[DFT-PBEsol] (OH + H)/Si(100)-(2×1) with one pair on every dimer and all pairs oriented alike along the row, band of the bend of OH bonded to Si (the higher in wavenumber of 2 such; one mode per cell) at the reacting site before the step O-H* + O-MoO2Cl* → (O)2MoO2* + HCl (earlier: MoO2Cl2 binds at O-H and loses Cl as HCl), 1.2 nm² cell (remark: not checked against measurements; another conformer than in r2SCAN+rVV10): infrared intensity (per cell, field normal to the surface) = 8.4 km/mol
[r2SCAN+rVV10] O/Ru(0001) at θ = 1/4 ML, hcp hollow sites, (2×2), band of the umbrella of CH3 bonded to Ru (one mode per cell) at the reacting site after the step InMe3 → InMe2* + Me*, 1.0 nm² cell (remark: not checked against measurements; the product may have lower forms): infrared intensity (per cell, field normal to the surface) = 1.7 km/mol
[DFT-PBEsol] amorphous InGaZnO4 surface carrying 6.9 × 10¹⁴ OH/cm², band of the scissor of CH2 bonded to C and O (3 modes per cell) at the reacting site after the step O-H* + Si(OEt)4 → O-Si(OEt)3* + EtOH, 1.2 nm² cell (remark: not checked against measurements; one small patch, and a learned potential made the glass; the product may have lower forms): infrared intensity (per cell, field normal to the surface) = 4.1 km/mol
[r2SCAN+rVV10] amorphous SiO2 with 4.1 OH per nm², band of the bend of OH bonded to Si (the highest in wavenumber of 3 such; one mode per cell) at the reacting site before the step O-H* + SiH3(NiPr2) → O-SiH3* + HNiPr2, 1.5 nm² cell (remark: not checked against measurements; one small patch, and a learned potential made the glass): infrared intensity (per cell, field normal to the surface) = 12 km/mol
[DFT-PBEsol] β-Si3N4(0001) with 6.0 NH2 and 6.0 NH per nm², band of the rock of CH3 bonded to Si (the higher in wavenumber of 2 such; 2 modes per cell) at the reacting site after the step N-H* + SiMe2(NMe2)2 → N-SiMe2(NMe2)* + HNMe2, 1.5 nm² cell (remark: not checked against measurements; the product may have lower forms; rough, from few k-points): infrared intensity (per cell, summed over both in-plane directions) = 280 km/mol
[r2SCAN+rVV10] hydroxylated m-HfO2(-111) with 2.3 terminal and 2.3 bridging OH groups per nm², band of the symmetric C-H stretch of CH2 bonded to Al and C (one mode per cell) at the reacting site after the step O-H* + AlEt3 → O-AlEt2* + C2H6, 1.3 nm² cell (remark: not checked against measurements; the product may have lower forms): infrared intensity (per cell, field normal to the surface) = 5.4 km/mol
[r2SCAN+rVV10] clean Ir(111) surface, band of the symmetric Pt-C stretch of CH3 bonded to Pt (one mode per cell) at the reacting site after the step Pt(MeCp)Me3 → C9H15Pt* + H* (Pt(MeCp)Me3 dissociates at a C-H bond of the ring's methyl), 1.0 nm² cell (remark: not checked against measurements; the product may have lower forms): infrared intensity (per cell, field normal to the surface) = 5.6 km/mol
[DFT-PBEsol] hydroxylated α-Al2O3(0001) with a bridging OH density of 15.3 nm⁻², band of the O-H stretch of hydrogen-bonded OH bonded to two Al (one mode per cell) at the reacting site before the step Ru(chd)(CO)3 → Ru(chd)(CO)2* + CO (chd = 1,3-cyclohexadiene), 1.4 nm² cell (remark: not checked against measurements; rough, from few k-points): infrared intensity (per cell, summed over both in-plane directions) = 700 km/mol